{"compound": "(111) face of bare platinum", "system": "ordered monolayer of the carboxylic acid C13H10O2 (R-COOH → RCOO* + ½ H2, R = biphenyl-4-yl), grafting density 3.75 molecules/nm², 1 per simulation cell", "method": "rev-vdW-DF2", "average number of bonds to the surface [per molecule]": 2, "average adsorbate–substrate bond length d(O–Pt) [angstrom]": 2.11}